Calculated properties

| Formula | System | Theory | Remark | Fermi contact hyperfine parameter a of ¹¹⁵In [MHz] | ¹¹⁵In dipolar hyperfine coupling T (A∥ = A_iso + 2T) [MHz] |
|---|---|---|---|---|---|
| c-indium oxide | cadmium dopant on an indium site (Cd_In), charge 0, spin 1/2, on the In site with 6 O at a mean 2.19 Å, about C2 symmetry, nucleus: In with 6 O at 2.17 to 2.19 Å, 2.19 Å from the atom with the most spin, mean of 2 alike | HSE06 | the isotropic part lacks core polarization | -78.1 | 1.19 |
| zincblende indium phosphide | vacancy-sulfur pair (V_In–S_P), charge 0, spin 1, about Cs symmetry, nucleus: In with 4 P at 2.54 to 2.57 Å, 2.56 Å from the atom with the most spin, mean of 2 alike | DD-PBE0 on HSE06 geometries | the ground state is unsure; the isotropic part lacks core polarization | -48.2 | -1.04 |